Computed values

Formula & System & Theory & Remark & Result \\
\hline
pristine Ru(0001) & reaction FC6H4NH2 → C6H5FN* + H* (by N-H scission), surface cell area 1.01 nm² & rev-vdW-DF2//r2SCAN+rVV10 & not checked against measurements & reaction energy to the adsorbed products relative to the separated reactants (annealed surface) -2.83 eV \\
β-phase Si₃N₄(0001) covered by 6.0 OH and 6.0 NH per nm² & reaction N-H* + butanal → N-(butanal·H)*, surface cell area 1.50 nm² & HSE06-D3(BJ)//r2SCAN+rVV10 & not checked against measurements; the slab has a lower form & reaction energy to the adsorbed products relative to the separated reactants (annealed surface) 0.76 eV \\
dissociation step Al(CH₃)(a) → Al(a) + CH₃(a) on molybdenum (321) & - & rev-vdW-DF2 & this method puts whole depositions too far uphill & energy of reaction with all species adsorbed separately -0.48 eV \\
α-cristobalite SiO₂(101) with single silanols (one OH per surface Si) at 4.9 per nm² & reaction O-H* + WCl5 → O-WCl4* + HCl (first ligand exchange), 1.63 nm² supercell & RPBE//r2SCAN+rVV10 & not checked against measurements & reaction energy ΔE, separated reactants → separated products -0.04 eV; reaction energy from separated reactants to adsorbed products, before desorption 0.20 eV; energy cost of desorbing the gaseous product from the surface -0.24 eV \\
H-Si(100) surface (2×1, 1 H on each dimer atom) & etch step (*O)2(*SiH)SiH + F2(g) → (*O)(*SiH)SiHF + *OF (F2 breaking the Si-O back bond; O inserted in two of its back bonds), cell area 1.18 nm² & RPBE//r2SCAN+rVV10 & not checked against measurements & ΔE_rxn from isolated reactants to product -1.32 eV \\
elementary step cyclo[CH(CH₃)CH₂CH₂CH₂CH₂]* → cyclo[C(CH₃)CH₂CH₂CH₂CH₂]* + H* on the Ir(211) surface & - & RPBE//rev-vdW-DF2 & not checked against measurements & energy of reaction with all species adsorbed separately -0.30 eV \\
elementary step Ti(CH₂)* → Ti* + CH₂* on the N/Ti-terminated TiN(100) slab & - & r2SCAN+rVV10//rev-vdW-DF2 & this method puts whole depositions too far uphill & energy of reaction with all species adsorbed separately 1.87 eV \\
the reaction AlF3* → AlF2* + F* on Al/Ir-terminated IrAl(110) & - & rev-vdW-DF2 & this method puts whole depositions too far uphill & energy of reaction with all species adsorbed separately 0.69 eV \\
elementary step OH_ad → H_ad + O_ad on the Rh(111) surface in the presence of 6.0 coadsorbed CH₃C per nm² & supercell area of 1.01 nm² & RPBE//rev-vdW-DF2 & not checked against measurements & energy of reaction with all species adsorbed separately -0.08 eV \\
bare W(110) & reaction SiMe3Cl → SiMe3* + Cl* (SiMe3Cl = chlorotrimethylsilane), 1.13 nm² cell & r2SCAN+rVV10 & not checked against measurements & reaction energy to the adsorbed products relative to the separated reactants (annealed surface) -2.56 eV \\
the reaction AlH(CH3)* → AlH* + CH3* on Al/Ni-terminated NiAl(110) & - & RPBE//rev-vdW-DF2 & this method puts whole depositions too far uphill & energy of reaction with all species adsorbed separately 1.09 eV \\
fragmentation of surface-bound SiF₃CH₃ into surface-bound CH₃ and SiF₃ on the Si-terminated (021) plane of C49-type TiSi₂ (a shortest, b longest) & - & r2SCAN+rVV10//rev-vdW-DF2 & not checked against measurements & energy of reaction with all species adsorbed separately -0.73 eV \\
the reaction CH3I* → CH3* + I* on Si-terminated Mo3Si(110) & - & RPBE//rev-vdW-DF2 & not checked against measurements & energy of reaction with all species adsorbed separately -1.11 eV \\
the reaction Mo(N(CH3)2)2N* → Mo(N(CH3)2)N* + N(CH3)2* on Mo/N-terminated β-Mo2N(001) & - & r2SCAN+rVV10//rev-vdW-DF2 & this method puts whole depositions too far uphill & energy of reaction with all species adsorbed separately 0.68 eV \\
elementary step CH₃CH* → CH₃C* + H* on the Ru/Si-terminated (110) surface of RuSi in the CsCl structure type & - & optB88-vdW//rev-vdW-DF2 & not checked against measurements & energy of reaction with all species adsorbed separately -0.15 eV \\
decomposition CH₃CH₂NHCH₃* → CH₃CHNHCH₃* + H* over Ni-terminated δ-Ni₂Si(100), indexed with b < a < c & - & optB88-vdW//rev-vdW-DF2 & not checked against measurements & energy of reaction with all species adsorbed separately 0.52 eV \\
the reaction SiCl2F* → SiClF* + Cl* on Ni/Si-terminated NiSi(111) & - & r2SCAN+rVV10//rev-vdW-DF2 & not checked against measurements & energy of reaction with all species adsorbed separately -0.61 eV \\